Computed values

near-interfacial V_O in an amorphous HfO$_2$/InGaZnO$_4$ bilayer, both layers amorphous, 5.7 Å into the amorphous HfO2 from interface 1, at a site bonded to 3 Hf; HSE (remark: one site in one model); total spin magnetization in charge state +2 0.00 Bohr magnetons; R$_{min}$(Hf-Hf) across the vacancy (charge +2) 3.83 Å
interstitial hydrogen close to the interface of m-HfO$_2$(001) with amorphous SiO$_2$, 4.4 Å into the amorphous SiO2 from interface 2, bonded to 1 O at charge +1, bonded to 1 Si at charge -1; HSE (remark: one site in one model); total spin magnetization in charge state 0 1 Bohr magnetons; net atomic charge on the H atom from IAO population analysis, charge state 0 0.00 e; Hirshfeld spin population of the most spin-polarized atom, H, charge state 0 0.83 Bohr magnetons
SiO$_2$ on (001) silicon, Si dangling bond (backed by three Si, a model of the Pb1 centre) with Al in place of the Si near the interface, 0.7 Å into the Si from interface 2; HSE (remark: one site in one model); total spin magnetization in charge state 0 0.00 Bohr magnetons; minimum bond length at the Al atom (Al–Si bond), charge state 0 2.395 Å; net atomic charge on the Al atom from IAO population analysis, charge state 0 0.17 e
W-site Sn paired with a neighbouring S vacancy in free-standing ML 2H-WS$_2$; HSE (remark: such sites, shapes and spins missed their lab check); M$_{tot}$ (spin only, q = +1) 1 Bohr magnetons; nearest-neighbor Sn–S distance in charge state +1 2.55 Å; q$_{Bader}$(Sn), charge state +1 1.15 e; nearest-neighbor Sn–S distance in charge state 0 2.55 Å; q$_{Bader}$(Sn), charge state 0 1.16 e; M$_{tot}$ (spin only, q = -1) 1 Bohr magnetons
undercoordinated Si site (three C neighbors, one dangling bond) to which F has been added near the boundary between SiO$_2$ and 4H-SiC(1$\bar{1}$00), 0.4 Å into the 4H-SiC from interface 2; HSE (remark: one site in one model); total spin magnetization in charge state 0 0.00 Bohr magnetons; minimum bond length at the F atom (F–Si bond), charge state 0 1.587 Å; net atomic charge on the F atom from IAO population analysis, charge state 0 -0.52 e
an O vacancy with added 2 H near the interface of amorphous SiO2 on amorphous InGaZnO4 (model 2), 2.3 Å into the amorphous InGaZnO4 from interface 1; HSE (remark: one site in one model); total spin magnetization in charge state +1 1 Bohr magnetons; Hirshfeld spin population of the most spin-polarized atom, In, charge state +1 0.39 Bohr magnetons
Ru on Se's site in free-standing monolayer 2H-WSe2; HSE (remark: such sites, shapes and spins missed their lab check); M$_{tot}$ (spin only, q = +1) 3 Bohr magnetons; nearest-neighbor Ru–W distance in charge state +1 2.62 Å; q$_{Bader}$(Ru), charge state +1 0.10 e; M$_{tot}$ (spin only, q = 0) 2 Bohr magnetons; nearest-neighbor Ru–W distance in charge state 0 2.64 Å; q$_{Bader}$(Ru), charge state 0 -0.04 e
single NO molecule on a pristine freestanding hexagonal SiO$_2$ bilayer, in its well within the opening; RPBE-D3(0) on r2SCAN+rVV10 geometries; magnetic moment from the integrated net spin density 1 Bohr magnetons
an O vacancy with added 2 H near the interface of amorphous Al2O3 on amorphous InGaZnO4, 6.4 Å into the amorphous InGaZnO4 from interface 1; HSE (remark: one site in one model); total spin magnetization in charge state +2 0.00 Bohr magnetons
Ga dangling bond (backed by three N) with added F near the interface of SiO2 on the polar faces of Al0.25Ga0.75N, 0.6 Å into the Al0.25Ga0.75N from interface 1, the metal face, (0001), of Al0.25Ga0.75N against SiO2; HSE (remark: one site in one model; the passivant also bonds to other atoms); total spin magnetization in charge state 0 0.00 Bohr magnetons; minimum bond length at the F atom (F–Ga bond), charge state 0 1.993 Å; net atomic charge on the F atom from IAO population analysis, charge state 0 -0.48 e
an O vacancy with added NH near the interface of amorphous Al2O3 on bixbyite In2O3(001), 0.1 Å into the amorphous Al2O3 from interface 1; HSE (remark: one site in one model); total spin magnetization in charge state 0 0.00 Bohr magnetons
an N dangling bond (backed by two Si) near the interface of SiO2 on Si3N4, 6.0 Å into the amorphous Si3N4 from interface 2; HSE (remark: one site in one model); total spin magnetization in charge state 0 1 Bohr magnetons; minimum bond length at the N atom (N–Si bond), charge state 0 1.709 Å; net atomic charge on the N atom from IAO population analysis, charge state 0 -0.79 e; Hirshfeld spin population of the most spin-polarized atom, N, charge state 0 0.69 Bohr magnetons